Computed values

## tetragonal As1 Hf1 Sc1 (P4/nmm)
DFT-PBEsol results
remark: without LO-TO splitting
highest Γ-point phonon frequency: 243 cm^-1

## monoclinic vanadium sesquioxide (C2/m)
DFT (r2SCAN) results
density of electronic states g(E) within roughly 0.2 eV on either side of the Fermi level: 0.593 states/eV per atom

## trigonal O3 Sr2 Zn1 (P-3m1)
LMBJ results
calculated Eg: 4.67 eV

## CsIn4I5 (R-3m)
DFT-PBEsol results
ΔHf: -0.76 eV per atom

## tetragonal Cl5 Mo1 O1 Rb2 (I4mm)
DFT (r2SCAN) results
remark: doubtful
electron effective mass: 2.04 m_0

## Hf6Zn4CdSi (Cmmm)
DFT-PBEsol results
calculated Eg: 0.00 eV

## cubic spinel Ge2SiN4
WC results
calculated direct gap Eg,dir: 1.670 eV

## monoclinic F2 Mn1 S6 (C2/m), -1.2% biaxial strain in the (010) plane
r²SCAN+rVV10 results
total magnetic moment per atom: 0.56 μB per atom

## monoclinic Ni7 Pt1 Si8 (Cm)
PET-OMat-S (machine-learned potential) results
compression modulus: 166 GPa

## Lu2SSe2 (Imm2)
hybrid DFT (HSE06) results
E − E(Immm ordering): -9.935 meV per atom

## Au8Li (I4/mmm)
DFT-PBEsol results
remark: without LO-TO splitting
highest Γ-point phonon frequency: 313 cm^-1

## Ta3MoW2C3 (P3m1)
hybrid DFT (HSE06) results
cell volume per atom: 13.0 A^3/atom

## monoclinic As2 C2 F12 N2 Te4 (P21/c)
r²SCAN+D4 results
cell volume per atom: 18.5 A^3/atom

## monoclinic molybdenum oxydibromide (C2/m)
PBEsol+DMFT results
largest lasting magnetic moment of any d shell in the paramagnetic regime: 0.240 Bohr magnetons
max. instantaneous d moment: 1.721 Bohr magnetons
quasiparticle mass enhancement 1/Z: 1.270

## trigonal lithium hexafluorohafnate (P-31m), at 6 GPa
QSGW results
remark: doubtful: the step to a band edge, which was taken from another method's bands, may not hold here
calculated direct gap Eg,dir: 14.04 eV

## VZrS2Se2 (P-3m1)
LDA (VWN) results
total magnetic moment per atom: 0.15 μB per atom

## monoclinic Co4 Hf3 Ir4 Rh1 (P2/m)
DFT (r2SCAN) results
density: 15.57 g/cm³
mean nearest-neighbor separation: 2.678 Å
a: 5.463 Å
unit-cell edge length b: 3.882 Å
c-axis length: 8.671 Å
lattice angle β of the conventional cell: 107.7 deg

## alpha-tin selenide (Pnma)
hybrid DFT (HSE06) results
calculated Eg: 1.11 eV
observed: band gap = 0.9 eV (Pnma, indirect)

## tetragonal C1 Co1 Y1 (P42/mmc)
PET-OMat-S (machine-learned potential) results
compression modulus: 144 GPa

## orthorhombic Cu3 Ni1 Ru5 (Imm2), +1% biaxial strain in the (001) plane
DFT-PBEsol results
cell volume per atom: 12.6 A^3/atom

## Fe2Te3 (R-3)
DFT-PBEsol results
ΔHf: -0.11 eV per atom

## monoclinic Ba2 O2 S2 Sn1 (P21/m)
SOGGA results
calculated direct gap Eg,dir: 2.320 eV

## tetragonal Al3 Cu1 Ru4 (P4/mmm)
DFT-PBEsol results
density of electronic states g(E) within roughly 0.4 eV on either side of the Fermi level: 0.939 states/eV per atom

## tetragonal Pd2 Pt1 Tl1 (P4/mmm)
RPA@r²SCAN results
ΔHf: -0.20 eV per atom